Simulation summary

- ZrMn2Ga5 (I4/mmm): r2SCAN mean imaginary dielectric constant ε₂ due to interband transitions at wavelengths of 800 to 2500 nm 34
- NiRh2Sn4 intermetallic (R-3m, No. 166): r2SCAN mean imaginary dielectric constant ε₂ due to interband transitions at wavelengths of 800 to 2500 nm 34